First-principles data

## ScRh$_3$B$_2$ [P6/mmm], [0001]–[1$\bar{1}$00] shear strain: +4.5%
PET-OMAD-S (machine-learned potential) results
remark: without LO-TO splitting
highest zone-center phonon: 666 cm-1

## KS [P6$_3$/mmc]
r²SCAN results
remark: without LO-TO splitting
highest zone-center phonon: 455 cm-1

## Sr2Li2CoO2S2 [I4/mmm], -0.75% uniaxial strain along [001]
PBEsol results
remark: without LO-TO splitting
highest zone-center phonon: 563 cm-1

## RuIr$_5$ [Cmmm]
PBEsol results
remark: without LO-TO splitting
highest zone-center phonon: 226 cm-1

## Zn2Hg4Se5Te [P3m1], +3% biaxial strain in the (10-10) plane, other dimensions held
Stillinger-Weber (force field) results
remark: without LO-TO splitting
highest zone-center phonon: 293 cm-1

## Ga$_2$PN [P4/mmm], (001) plane strained biaxially by +1.2%
r²SCAN results
remark: without LO-TO splitting
highest zone-center phonon: 412 cm-1

## Cd$_2$HgS$_2$Se [Imm2]
PBEsol results
remark: without LO-TO splitting
highest zone-center phonon: 280 cm-1

## TiRu$_4$Zn$_2$Ge [P4/mmm]
PET-OMat-S (machine-learned potential) results
remark: without LO-TO splitting
highest zone-center phonon: 256 cm-1

## SrZnSi [P63/mmc]
HSE12s results
remark: without LO-TO splitting
highest zone-center phonon: 294 cm-1

## NiCo$_2$Si$_2$ [P3m1]
HSE03 results
remark: without LO-TO splitting
highest zone-center phonon: 479 cm-1

## Ni$_2$In$_2$Sb [P$\bar{3}$m1]
MACE-MPA-0 (machine-learned potential) results
remark: without LO-TO splitting
highest zone-center phonon: 183 cm-1

## Cs$_2$TlInCl$_4$ [P2/m], constrained to the Cs$_2$TlInBr$_4$ lattice
HSE06 results
remark: without LO-TO splitting
highest zone-center phonon: 118 cm-1

## BaSrS$_2$O$_8$ [R$\bar{3}$]
HSE06 results
remark: without LO-TO splitting
highest zone-center phonon: 1198 cm-1

## Cs3TeO4F [P-43m]
SevenNet-0 (machine-learned potential) results
remark: without LO-TO splitting
highest zone-center phonon: 756 cm-1

## K$_2$MoOF$_5$ [I4mm]
BEEF-vdW results
remark: without LO-TO splitting
highest zone-center phonon: 926 cm-1

## TiSiC$_2$ [P6$_3$mc]
PBEsol results
remark: without LO-TO splitting
highest zone-center phonon: 790 cm-1

## L12 Pt$_3$Ag
HSEsol results
remark: without LO-TO splitting
highest zone-center phonon: 211 cm-1

## NiAs-type ScTe [P63/mmc]
r²SCAN results
remark: without LO-TO splitting
highest zone-center phonon: 212 cm-1

## MgYAuGa [F$\bar{4}$3m]
MACE-MPA-0 (machine-learned potential) results
remark: without LO-TO splitting
highest zone-center phonon: 188 cm-1

## GeAs4STe6 [P-3m1], on the lattice of GeSb4STe6
r2SCAN+rVV10 results
remark: without LO-TO splitting
highest zone-center phonon: 216 cm-1

## hexagonal CuLa3Se7Sn [No. 173], +2.4% biaxial strain in the (0001) plane, other dimensions held
r²SCAN results
remark: without LO-TO splitting
highest zone-center phonon: 256 cm-1

## W$_3$MoS$_3$Se$_5$ [P3m1], (0001) plane strained biaxially by -2%
r2SCAN+D3(BJ) results
remark: without LO-TO splitting
highest zone-center phonon: 430 cm-1

## MgYAu$_2$Cd$_2$ [P$\bar{3}$m1]
LDA results
remark: without LO-TO splitting
highest zone-center phonon: 265 cm-1

## SrPdAg4 [P-6m2]
PET-OMAD-S (machine-learned potential) results
remark: without LO-TO splitting
highest zone-center phonon: 214 cm-1